## Lu3InO4F4 [P1, No. 1]
r2SCAN50+SOC results
remark: doubtful: it includes the strain energy of another functional's geometry
ΔE_mix vs. P21/c InOF and P21/c LuOF: 12.12 meV per atom